melt-quenched amorphous InGaZnO4 (quench rate 270 K/ps), O atom (bonded to 1 In, 1 Ga and 1 Zn; 2.84 Å from the defect) at an O vacancy holding one H (charge -1; as H on metal; the missing O was bonded to 1 In, 1 Ga and 2 Zn; nearest metals Ga at 1.9 Å, Zn at 2.4 Å, Zn at 2.5 Å, In at 2.9 Å and Ga at 3.4 Å) / HSE06 on r²SCAN geometries (remark: such values missed their lab check; a learned potential made the glass; it may ionize in a larger cell; metals trap two of the electrons, and in HSE06 such forms are almost never as stable as charge +1) / quadrupole coupling C_Q of ¹⁷O: 5.31 MHz